r²SCAN+rVV10 predicts that the reaction Mo(PhEt)2 → C16H19Mo* + H* (by C-H scission; Mo(PhEt)2 = bis(ethylbenzene)molybdenum) at a full inhibitor layer of trimethoxy(propyl)silane (bound by Si(nPr)(OMe)3 → SiC5H13O2* + CH2O* + ½ H2; 2.0 per nm²), less one molecule per cell, on bare W(110) slab (1.48 nm² of surface per supercell) (remark: not checked against measurements; from a constrained structure, not a true saddle; the reference layer relaxed to a lower form) has a ΔE‡ relative to the separated reactants of -1.75 eV, a barrier height measured from the adsorbed state of 0.01 eV and a transition-state destabilization by the inhibitor (positive if raised), inhibited minus uninhibited surface at their respective best sites of 2.15 eV.

rev-vdW-DF2//r²SCAN+rVV10 predicts that the reaction [C6H13S]* + Mo(CO)6 → [C6H13S]Mo(CO)5* + CO at a full inhibitor layer of hexanethiol (bound by HexSH + OH* → C6H13S* + H2O; 4.5 per nm²), less one molecule per cell, on amorphous Al2O3 with 7.2 OH per nm² (1.11 nm² cell) (remark: not checked against measurements; one patch of a glass that a learned potential made; the slab has a lower form) has a ΔE‡ relative to the separated reactants of 2.06 eV, a barrier height measured from the adsorbed state of 2.53 eV, a reaction energy from the separated reactants to the adsorbed products of 1.16 eV and an overall energy change of reaction from isolated reactants to isolated products of 1.17 eV.

r²SCAN+rVV10 gives the reaction O-H* + Mo(cht)(CO)3 → O-Mo(CO)3(cht·H)* (Mo(cht)(CO)3 = tricarbonyl(cycloheptatriene)molybdenum) at a full inhibitor layer of butylphosphonic acid (bound by BuPO3H2 + OH* → PC4H10O3* + H2O; 3.4 per nm²) on amorphous SiO$_2$ surface with an OH density of 4.1 nm⁻² (1.45 nm² of surface per supercell) (remark: not checked against measurements; an unconfirmed saddle; one patch of a glass that a learned potential made; the slab has a lower form) a ΔE‡ relative to the separated reactants of 2.10 eV, a barrier height measured from the adsorbed state of 2.86 eV and a transition-state destabilization by the inhibitor (positive if raised), inhibited minus uninhibited surface at their respective best sites of 2.05 eV.

optB88-vdW//r²SCAN+rVV10 predicts that the reaction Ru(C6H6)(chd) → C12H13Ru* + H* (by C-H scission; Ru(C6H6)(chd) = (benzene)(1,3-cyclohexadiene)ruthenium) at a full inhibitor layer of butanethiol (bound by BuSH → C4H9S* + ½ H2; 5.7 per nm²), less one molecule per cell, on bare Ru(0001) slab (1.57 nm² of surface per supercell) (remark: not checked against measurements; an unconfirmed saddle) has a ΔE‡ relative to the separated reactants of 0.93 eV, a barrier height measured from the adsorbed state of 1.78 eV and a transition-state destabilization by the inhibitor (positive if raised), inhibited minus uninhibited surface at their respective best sites of 3.39 eV.

r²SCAN+rVV10 gives the reaction CoCp2 → Co(C5H5)* + C5H5* (CoCp2 = bis(cyclopentadienyl)cobalt) at a full inhibitor layer of acetylacetone (enol) (bound by Hacac → C5H7O2* + ½ H2; 2.7 per nm²) on bare Cu(111) slab (1.48 nm² of surface per supercell) (remark: not checked against measurements; a spectator ligand has slipped on or left its metal; from a constrained structure, not a true saddle; the inhibitors move aside, over an unknown barrier) a ΔE‡ relative to the separated reactants of 0.66 eV, a barrier height measured from the adsorbed state of 1.38 eV and a transition-state destabilization by the inhibitor (positive if raised), inhibited minus uninhibited surface at their respective best sites of 0.51 eV.

optB88-vdW//r²SCAN+rVV10 gives the reaction [C6H6N]* + Ru(EtCp)2 → EtCp* + [C6H6N]Ru(EtCp) (Ru(EtCp)2 = bis(ethylcyclopentadienyl)ruthenium) at a full inhibitor layer of aniline (bound by aniline + OH* → C6H6N* + H2O; 4.2 per nm²) on amorphous HfO$_2$ surface with an OH density of 6.7 nm⁻² (1.19 nm² of surface per supercell) (remark: not checked against measurements; from a constrained structure, not a true saddle; one patch of a glass that a learned potential made) a ΔE‡ relative to the separated reactants of 4.70 eV and a barrier height measured from the adsorbed state of 5.70 eV.

optB88-vdW//r²SCAN+rVV10 predicts that the reaction [C2H3O2]* + TiCl4 → Cl* + [C2H3O2]TiCl3 at a full inhibitor layer of acetic acid (bound by AcOH + NH2* → C2H3O2* + NH3; 4.3 per nm²), less one molecule per cell, on a-Si$_3$N$_4$ with 4.3 NH$_2$/nm² and 4.3 NH/nm² (1.16 nm² of surface per supercell) (remark: not checked against measurements; its edge-sharing tetrahedra may be unusually reactive; one patch of a glass that a learned potential made; the slab has a lower form) has a ΔE‡ relative to the separated reactants of 0.69 eV, a barrier height measured from the adsorbed state of 2.09 eV, a reaction energy from the separated reactants to the adsorbed products of -0.54 eV and an overall energy change of reaction from isolated reactants to isolated products of 0.28 eV.

optB88-vdW//r²SCAN+rVV10 predicts that the reaction [C5H4N]* + Mo(NtBu)2(NMe2)2 → NMe2* + [C5H4N]Mo(NtBu)2(NMe2)* (Mo(NtBu)2(NMe2)2 = bis(tert-butylimido)bis(dimethylamido)molybdenum) at a full inhibitor layer of pyridine (bound by pyridine → C5H4N* + ½ H2; 4.6 per nm²) on bare Mo(110) slab (1.54 nm² of surface per supercell) (remark: not checked against measurements; from a constrained structure, not a true saddle) has a ΔE‡ relative to the separated reactants of 4.48 eV and a barrier height measured from the adsorbed state of 5.46 eV.